Computed values

formula, method, remark, result
amorphous InGeSbSe (atomic ratio In:Ge:Sb:Se = 12:11:11:66), r2SCAN meta-GGA, a learned potential made the glass, low-frequency dielectric constant 15.7
"amorphous Sn–Ge–W–O (16.9 at.% Sn, 8.1 at.% Ge, 6.2 at.% W and 68.8 at.% O)", r2SCAN+rVV10, a learned potential made the glass, ρ 5.894 g/cm^3; elastic modulus (E) 80.6 GPa; mean coordination of the cations 5.31; average bond distance 1.959 Å; formation energy per atom (E_form) -1.80 eV atom⁻¹
amorphous GeSe (atomic ratio Ge:Se = 41:59), r2SCAN+rVV10, a learned potential made the glass, ρ 4.482 g/cm^3; elastic modulus (E) 21.2 GPa; average number of nearest neighbors per atom 2.79; average bond distance 2.423 Å; formation energy per atom (E_form) -0.171 eV atom⁻¹
amorphous Si3Te7, r2SCAN with HSE06's shift, a learned potential made the glass, n (λ = 1550 nm) 2.972
amorphous Si25Ag18S57, r2SCAN with HSE06's shift, "a learned potential made the glass; this method failed a lab check: Tauc gap, between like materials", theoretical Tauc optical gap 2.90 eV
amorphous NiFeCoP (atomic ratio Ni:Fe:Co:P = 44:24:16:16), r2SCAN meta-GGA, a learned potential made the glass, ρ 7.944 g/cm^3; average number of nearest neighbors per atom 11.9; average bond distance 2.500 Å; formation energy per atom (E_form) -0.139 eV atom⁻¹
"amorphous Al–Si–Y–O (17.6 at.% Al, 13.1 at.% Si, 6.7 at.% Y and 62.6 at.% O)", HSE06 hybrid DFT, a learned potential made the glass, theoretical band gap including tail states 5.58 eV
amorphous GeAsTe (atomic ratio Ge:As:Te = 27:41:32), r2SCAN with HSE06's shift, "a learned potential made the glass; this method failed a lab check: Tauc gap, between like materials", theoretical Tauc optical gap 0.565 eV
amorphous Si50B40P10 oxide, r2SCAN meta-GGA, a learned potential made the glass, low-frequency dielectric constant 3.76
amorphous SbSeS (atomic ratio Sb:Se:S = 40:38:22), r2SCAN meta-GGA, a learned potential made the glass, low-frequency dielectric constant 25.8
amorphous Si70Al30 oxynitride with 47% N, r2SCAN+rVV10, a learned potential made the glass, ρ 2.815 g/cm^3; elastic modulus (E) 158 GPa; mean coordination of the cations 4.07; average bond distance 1.734 Å; formation energy per atom (E_form) -2.05 eV atom⁻¹
"amorphous Sr–Si–Al–O (21 at.% Sr, 10.9 at.% Si, 10.1 at.% Al and 58 at.% O)", HSE06 hybrid DFT, a learned potential made the glass, theoretical band gap including tail states 5.09 eV